{"compound": "Ga2AlAs3", "space_group": "P3m1", "system": "+2.4% biaxial strain in the (0001) plane, other dimensions held", "method": "PBEsol", "mean nearest-neighbor separation [angstrom]": 2.485, "min. As–1NN distance [angstrom]": 2.481}
{"compound": "diplatinum silicide (Pt2Si)", "space_group": "P63/mmc", "system": "in the unit cell of Ni2Si", "method": "PBEsol", "mean nearest-neighbor separation [angstrom]": 2.309, "average distance from the Pt site to its first coordination shell [angstrom]": 2.497}
{"compound": "MnSnN2", "space_group": "P3m1", "system": "+1.5% (0001) biaxial strain, out-of-plane dimension fixed", "method": "rev-vdW-DF2", "mean nearest-neighbor separation [angstrom]": 1.942, "min. N–1NN distance [angstrom]": 1.838, "longest N bond length in the first coordination shell [angstrom]": 1.892}
{"compound": "WMoNbO9", "space_group": "P4mm", "system": "in the unit cell of WMoIrO9", "method": "PBEsol", "mean nearest-neighbor separation [angstrom]": 1.854, "mean Nb-site bond distance (CN = 6) [angstrom]": 1.929}
{"compound": "ordered ZnS0.75Se0.25", "space_group": "P3m1", "system": "[0001], [1-100] shear strain component = +3.6%", "method": "PBE", "mean nearest-neighbor separation [angstrom]": 2.368, "min. Zn–1NN distance [angstrom]": 2.350, "longest Zn bond length in the first coordination shell [angstrom]": 2.477}
{"compound": "magnesium sulfide (MgS)", "space_group": "P63mc", "system": "-1.5% strain along [1-100], no Poisson relaxation", "method": "PBE", "mean nearest-neighbor separation [angstrom]": 2.449, "min. S–1NN distance [angstrom]": 2.446, "longest S bond length in the first coordination shell [angstrom]": 2.460}
{"compound": "La2C3", "space_group": "I-43d", "system": "+1.6% biaxial strain in the (001) plane, other dimensions held", "method": "PBE", "mean nearest-neighbor separation [angstrom]": 1.877, "min. La–1NN distance [angstrom]": 2.702, "longest La bond length in the first coordination shell [angstrom]": 3.049}
{"compound": "rock-salt calcium sulfide", "space_group": "Fm-3m", "system": "+2.4% (111) biaxial strain, out-of-plane dimension fixed", "method": "PBE", "mean nearest-neighbor separation [angstrom]": 2.901, "min. S–1NN distance [angstrom]": 2.901, "longest S bond length in the first coordination shell [angstrom]": 2.901}
{"compound": "ordered Ga0.5Sc0.5N", "space_group": "Cm", "system": "in the unit cell of GaAlN2", "method": "PBE", "mean nearest-neighbor separation [angstrom]": 1.905, "mean Sc-site bond distance (CN = 4) [angstrom]": 1.999}
{"compound": "ordered SnS0.8Se0.2", "space_group": "Immm", "system": "in the unit cell of Pb5S4Se", "method": "PBE", "mean nearest-neighbor separation [angstrom]": 2.993, "mean Sn-site bond distance (CN = 6) [angstrom]": 3.025}
{"compound": "Pd3Cu3Sb2", "space_group": "Pmm2", "system": "in the unit cell of Ag3Cu3Sb2", "method": "LDA", "mean nearest-neighbor separation [angstrom]": 2.641, "average distance from the Pd site to its first coordination shell [angstrom]": 2.839}
{"compound": "SnSSe", "space_group": "P-3m1", "system": "+1.5% (0001) biaxial strain, out-of-plane dimension fixed", "method": "PBE+D3(BJ)", "mean nearest-neighbor separation [angstrom]": 2.659, "min. S–1NN distance [angstrom]": 2.629, "longest S bond length in the first coordination shell [angstrom]": 2.629}